## NaBC [No. 187]
DFT-r2SCAN results
V/N: 9.5 Å^3/atom